* AlSe in P-6m2, at a temperature of 300 K: r2SCAN+rVV10 lattice thermal conductivity 24 W/(m K), isotopically pure lattice thermal conductivity 28 W/(m K), lattice thermal conductivity in 100 nm grains 11 W/(m K), lattice thermal diffusivity 16 mm²/s, isochoric heat capacity 1.48 MJ/(m³ K), heat capacity weighted anharmonic linewidth percent of frequency 0.61
* Ba2Ca(BO3)2 in C2/m, at 300 K: r2SCAN meta-GGA lattice thermal conductivity 2.7 W/(m K), isotopically pure lattice thermal conductivity 2.7 W/(m K), lattice thermal conductivity in 100 nm grains 2.0 W/(m K), lattice thermal diffusivity 1.3 mm²/s, isochoric heat capacity 2.10 MJ/(m³ K), heat capacity weighted anharmonic linewidth percent of frequency 3.2
* Ag₃NbTe₄ in P-43m, at a temperature of 300 K: r2SCAN+rVV10 lattice thermal conductivity 2.8 W/(m K), isotopically pure lattice thermal conductivity 2.8 W/(m K), lattice thermal conductivity in 100 nm grains 1.3 W/(m K), lattice thermal diffusivity 2.2 mm²/s, isochoric heat capacity 1.26 MJ/(m³ K), heat capacity weighted anharmonic linewidth percent of frequency 2.3
* CaV4O9 in P4/n, at 600 K: r2SCAN+U lattice thermal conductivity 4.3 W/(m K), isotopically pure lattice thermal conductivity 4.3 W/(m K), lattice thermal conductivity in 100 nm grains 3.4 W/(m K), lattice thermal diffusivity 1.4 mm²/s, isochoric heat capacity 3.04 MJ/(m³ K), heat capacity weighted anharmonic linewidth percent of frequency 2.6